Within optB88-vdW//rev-vdW-DF2, O atom adsorbed on Mo(110) at an O precoverage of 9.1 nm⁻² (cell cross-section 1.75 nm^2) (remark: the same calculation in rev-vdW-DF2 missed its lab check on clean surfaces; the clean surface's cell may differ in width) is found to have an adsorption energy difference from the bare surface (positive if weaker) of 0.54 eV. NH2 adsorbed on Ru(0001) precovered with 0.6 cymene per nm² (1.59 nm² cell, cymene: p-cymene) was studied in rev-vdW-DF2 (remark: this method missed its lab check on clean surfaces; the clean surface's cell may differ in width), where its adsorption energy difference from the bare surface (positive if weaker) equals 0.07 eV.